{"formula": "NbC", "sg": "Fm-3m", "case": "dissolved Cu, rich limits set by the pure elements or spontaneous vacancies, ignoring other compounds", "xc": "optB86b-vdW on r²SCAN geometries", "remark": "the same calculation in r2SCAN missed its lab check; this route is in doubt", "activation energy for Nb-vacancy-mediated diffusion at equilibrium under Nb-rich conditions, referenced to the most stable site [eV]": 8.46, "equilibrium activation energy Q for diffusion via C vacancies in the Nb-rich limit, measured from its lowest-energy site [eV]": 2.74, "equilibrium activation energy Q for diffusion via Nb vacancies in the C-rich limit, measured from its lowest-energy site [eV]": 8.08, "activation energy for C-vacancy-mediated diffusion at equilibrium under C-rich conditions, referenced to the most stable site [eV]": 2.87}
{"formula": "hexagonal niobium nitride", "sg": "P-6m2", "case": "W in solid solution, rich limits from the elemental reference phases or the onset of spontaneous vacancy formation, neglecting secondary compound phases", "xc": "optB86b-vdW on r²SCAN geometries", "remark": "the same calculation in r2SCAN missed its lab check", "activation energy for Nb-vacancy-mediated diffusion at equilibrium under Nb-rich conditions, referenced to the most stable site [eV]": 6.83, "equilibrium activation energy Q for diffusion via Nb vacancies in the N-rich limit, measured from its lowest-energy site [eV]": 4.16}
{"formula": "Nb4N3", "sg": "I4/mmm", "case": "dissolved W, rich limits set by the pure elements or spontaneous vacancies, ignoring other compounds", "xc": "PBEsol on r²SCAN geometries", "remark": "the same calculation in r2SCAN missed its lab check", "activation energy for Nb-vacancy-mediated diffusion at equilibrium under Nb-rich conditions, referenced to the most stable site [eV]": 5.84, "equilibrium activation energy Q for diffusion via Nb vacancies in the N-rich limit, measured from its lowest-energy site [eV]": 3.80}
{"formula": "Nb2N", "sg": "P-31m", "case": "dissolved W, rich limits set by the pure elements or spontaneous vacancies, ignoring other compounds", "xc": "RPBE on r²SCAN geometries", "remark": "the same calculation in r2SCAN missed its lab check", "activation energy for Nb-vacancy-mediated diffusion at equilibrium under Nb-rich conditions, referenced to the most stable site [eV]": 5.90, "equilibrium activation energy Q for diffusion via Nb vacancies in the N-rich limit, measured from its lowest-energy site [eV]": 4.68}